DFT results

Formula  Symmetry  System  Functional  Result  expt.
yttrium nickelate  R-3c, #167  using the LaNiO3 cell parameters  revPBE  electronic DOS in a window of about ±0.2 eV centered on the Fermi energy 0.224 states/eV per atom; spin polarisation in the vicinity of the Fermi level 23.95 %; maximum local spin moment 0.769 μB  unstrained YNiO3 (monoclinic perovskite, P21/c): ordered moment 0.7 μB (for Ni, Ni4+ site of charge-disproportionated structure)
Re2SSe3  P3m1, #156  -  PBE+D3(BJ)  electronic DOS in a window of about ±0.2 eV centered on the Fermi energy 0.703 states/eV per atom  -
Hf5CN4  R-3m, #166  (0001) in-plane biaxial strain of -1.2%  DFT (PBEsol)  electronic DOS in a window of about ±0.2 eV centered on the Fermi energy 0.289 states/eV per atom; strain-induced change in total energy 5.602 meV/atom; avg. in-plane stress (+ = tension) -6.166 GPa  -
YNi2B2C  I4/mmm  +2% biaxial strain in the (001) plane  DFT (PBE)  electronic DOS in a window of about ±0.2 eV centered on the Fermi energy 0.435 states/eV per atom; strain-induced change in total energy 6.243 meV/atom; avg. in-plane stress (+ = tension) 4.456 GPa  -
IrSn4  Ccce  -  r²SCAN+SOC  electronic DOS in a window of about ±0.2 eV centered on the Fermi energy 0.376 states/eV per atom  -
PtAu  R-3m  +1.6% biaxial strain in the (0001) plane, other dimensions held  r2SCAN meta-GGA  electronic DOS in a window of about ±0.2 eV centered on the Fermi energy 0.560 states/eV per atom; avg. Fermi velocity v_F 6.588 10⁵ m/s  -
NbW2S5Se  -  sheet, +3% uniaxial strain along a shortest lattice vector  r2SCAN meta-GGA  electronic DOS in a window of about ±0.2 eV centered on the Fermi energy 0.296 states/eV per atom  -
Ti3MoCN  Imm2, #44  -1.5% uniaxial strain parallel to [010]  r2SCAN meta-GGA  electronic DOS in a window of about ±0.2 eV centered on the Fermi energy 0.487 states/eV per atom; strain-induced change in total energy 3.402 meV/atom; axial stress under uniaxial loading (tensile positive) -5.060 GPa  -